DFT results

crystal  case  method  remark  result
amorphous oxide with a metal composition of In:Ga:Zn = 1:3:2  In atom (bonded to 5 O; 2.69 Å from the defect) at interstitial H (charge +1; as a hydroxyl; nearest metals Ga at 2.4 Å, In at 2.7 Å, In at 2.7 Å, Ga at 3.0 Å and Zn at 3.3 Å)  DFT (r2SCAN)  not checked against measurements; a learned potential made the glass; without the cell's charged background, about 0.2 eV higher per unit of positive charge; with the core hole its sign may differ  In 1s binding energy shift without final-state effects, relative to the In average in the defect-free film -0.10 eV; initial-state indium 1s core-electron binding energy minus that of the same atom without the defect 0.34 eV
reduced-density amorphous InGaZnO<sub>4</sub> (ρ = 5.24 g cm⁻³)  In atom (neighbours O at 2.02, 2.05, 2.15, 2.19 and 2.26 Å; nearest metal Ga at 2.88 Å), defect-free quenched configuration #6  DFT (r2SCAN)  not checked against measurements; a learned potential made the glass  In 1s binding energy shift without final-state effects, relative to the In average in the defect-free film 0.22 eV
amorphous oxide with a metal composition of In:Ga:Zn = 2:1:3  In atom (bonded to 6 O; 3.97 Å from the defect) at an O vacancy holding one H (charge -1; as H on metal; the missing O was bonded to 1 In and 2 Zn; nearest metals Zn at 1.9 Å, Zn at 2.2 Å, In at 2.4 Å, In at 2.8 Å and Zn at 3.1 Å)  DFT (r2SCAN)  not checked against measurements; a learned potential made the glass; it may ionize in a larger cell; metals trap two of the electrons, and in HSE06 such forms are almost never as stable as charge +1; without the cell's charged background, about 0.2 eV higher per unit of positive charge; with the core hole its sign may differ  In 1s binding energy shift without final-state effects, relative to the In average in the defect-free film 0.33 eV; initial-state indium 1s core-electron binding energy minus that of the same atom without the defect -0.28 eV
amorphous oxide with a metal composition of In:Ga:Zn = 3:1:1  In atom (bonded to 5 O; 3.68 Å from the defect) at an O vacancy (charge 0; the missing O was bonded to 2 In and 2 Zn; nearest metals In at 1.8 Å, Zn at 2.0 Å, Zn at 2.1 Å, In at 2.4 Å and Zn at 3.2 Å)  DFT (r2SCAN)  not checked against measurements; a learned potential made the glass; with the core hole its sign may differ  In 1s binding energy shift without final-state effects, relative to the In average in the defect-free film -0.06 eV; initial-state indium 1s core-electron binding energy minus that of the same atom without the defect -0.02 eV